Computed values

Crystal & Space group & System & Theory & Result \\
\hline
PbAt2 & - & 2D sheet, 2L, θ = 180°, At atop Pb & HISS+SOC & CBM depth below vacuum 4.45 eV \\
WTa2 & #123 & - & MS-B86bl & density of electronic states g(E) within roughly 0.4 eV on either side of the Fermi level 0.924 states/eV per atom \\